First-principles data

Within HSE06 with spin–orbit coupling, an InxAl1−xN (x = 0.3125)/GaN heterostructure, pseudomorphic on GaN(0001) (remark: this method failed a lab check: barrier for holes) is found to have a valence-band edge of the first layer above that of the second layer of -0.181 eV.

Within r²SCAN, LaNi3Ir2 in Cmmm is found to have a magnitude of the Ir quadrupole coupling constant of 450 MHz and a position of the highest-frequency peak in the iridium NQR spectrum of 232 MHz.

Within r²SCAN, Li2IrO3 in C2/c is found to have a me* along b of 5.9 m_e and a conduction-band effective mass at 15° from the c axis of 18 m_e.

CaLa3Mn4O10 in Pc was studied in r²SCAN, where its Curie–Weiss temperature equals -179 K.